Calculated properties

TlMnCl3 (thallium manganese chloride) (No. 62), (001) face, t_film = 7.2 Å | GGA-PBEsol | surface energy 0.1 J/m²
V-Pt compound V2Pt3 (No. 139), (110) face, t_film = 5.7 Å | GGA-PBEsol | surface energy 2.8 J/m²
Cu3Al5 (C2/m), (100) surface, 9.2 Å film | AM05 (remark: doubtful: it includes the strain energy of another functional's geometry) | surface energy 1.4 J/m²
BaInP (Pnma), (100) surface, 7.6 Å film | r2SCAN+SOC (remark: doubtful: it includes the strain energy of another functional's geometry) | surface energy 0.8 J/m²
Sc2Ge (scandium germanide) (No. 129), (001) face, t_film = 7.4 Å | r2SCAN+rVV10 | surface energy 1.1 J/m²
Ca3Co4Ga2 (C2/m), (001) surface, 7.7 Å film | GGA-PBEsol | surface energy 1.2 J/m²
Cu3Ge (Pm-3m), (311) surface, 11.0 Å film | GGA-PBEsol | surface energy 1.4 J/m²
BrHIn(001) slab (No. 12), t_film = 13.4 Å | HSE03 (remark: doubtful: it includes the strain energy of another functional's geometry) | surface energy 0.1 J/m²